Calculated properties

Formula & System & Functional & Remark & Result \\
\hline
amorphous SiBCN with 8% H (modelled as Si28B24N54C8H10) & reaction Si-N + H2O → Si-OH + H-N of one molecule with one Si-N bond, at one 1.86 Å bond picked for a low transition state, with the attacked Si bonded to 3 N and 1 C, and the leaving N to 3 Si at angles of 107° and 119° to the bond & PBE0-D3(BJ) on r2SCAN+rVV10 geometries & the same calculation in r2SCAN+rVV10 missed its lab check on reaction energies; the glass is a bond-switching model; this glass's gap and easiest reactions may be those of defects & E(product) − E(empty glass) − E(free molecule) -1.87 eV \\
amorphous WO$_3$ with 4.1 OH/nm² (model of the native oxide on W) & reaction O-H* + MoO2Cl2 → O-MoOCl2(OH)*, in-plane cell area 1.46 nm² & optB88-vdW//r2SCAN+rVV10 & not checked against measurements; one patch of a glass that a learned potential made & ΔE$_r$ for forming the adsorbed products from the non-interacting reactants -0.82 eV \\
loss of one H atom from adsorbed CH$_3$CHC to the Al/Co-terminated CoAl(110) surface, leaving CH$_3$CC* and H* & - & RPBE//rev-vdW-DF2 & not checked against measurements & reaction energy with each species adsorbed separately -0.10 eV \\
elementary step SiBr$_3$Cl* + * → SiBr$_3$* + Cl* on NbSi$_2$(10$\bar{1}$2) with Si termination & - & optB88-vdW//rev-vdW-DF2 & not checked against measurements & reaction energy with each species adsorbed separately -1.26 eV \\
elementary step SiH* → H* + Si* on F/Mo(110) (F precoverage 10.7 nm⁻²) & slab cell with a surface area of 1.12 nm² & RPBE//rev-vdW-DF2 & not checked against measurements; the layer rearranges into a higher form than its reference, and a lower one may exist; the layer has a lower arrangement that the search missed & reaction energy with each species adsorbed separately -0.12 eV \\
PSG with a 1:8 P:Si atomic ratio (modeled as Si$_{32}$P$_4$O$_{74}$) & reaction P-O + H2O → P-OH + H-O of one molecule with one P-O bond, avg. over 3 typical bond sites & r2SCAN on r2SCAN+rVV10 geometries & the same calculation in r2SCAN+rVV10 missed its lab check on reaction energies; the glass is a bond-switching model & E(product) − E(empty glass) − E(free molecule) 0.29 eV \\
pristine W(110) & reaction MoCl5 → MoCl4* + Cl* at a full inhibitor layer of pentanenitrile (bound by BuCN → C5H8N* + ½ H2; 2.7 per nm²), in-plane cell area 1.48 nm² & r2SCAN+rVV10 & not checked against measurements; the inhibitors move aside, over an unknown barrier & ΔE$_r$ for forming the adsorbed products from the non-interacting reactants -2.04 eV \\
CHCHCHCHCCCHCH* → CHCHCCCHCH* + C$_2$H$_2$* step on the Si-terminated IrSi(011) surface, indexed with b < a < c & - & rev-vdW-DF2 & not checked against measurements & reaction energy with each species adsorbed separately -0.13 eV \\
the reaction Al(N(CH3)2)(iPr-amd)* → Al(iPr-amd)* + N(CH3)2* on Al/Ni-terminated NiAl(110) & iPr-amd: N,N'-diisopropylacetamidinate & r2SCAN+rVV10//rev-vdW-DF2 & this method puts whole depositions too far uphill & reaction energy with each species adsorbed separately 0.73 eV \\
clean (100)-oriented TiN surface & reaction ZrCl4 → ZrCl3* + Cl* at a full inhibitor layer of butanethiol (bound by BuSH → C4H9S* + ½ H2; 5.6 per nm²), less one molecule per cell,, in-plane cell area 1.78 nm² & rev-vdW-DF2//r2SCAN+rVV10 & not checked against measurements; other bonds change too; the inhibitors move aside, over an unknown barrier; the reference layer relaxed to a lower form & ΔE$_r$ for forming the adsorbed products from the non-interacting reactants -0.33 eV \\
SiFCH$_3$* ⟶ CH$_3$* + SiF* dissociation on the mixed Ru/Si-terminated (110) facet of RuSi (CsCl type) & - & rev-vdW-DF2 & not checked against measurements & reaction energy with each species adsorbed separately 0.77 eV \\
CH$_3$OH* → CH$_3$* + OH* on CO-precovered Rh(111) (6.0 CO/nm²) & slab cell with a surface area of 1.01 nm² & optB88-vdW//rev-vdW-DF2 & not checked against measurements & reaction energy with each species adsorbed separately 0.22 eV \\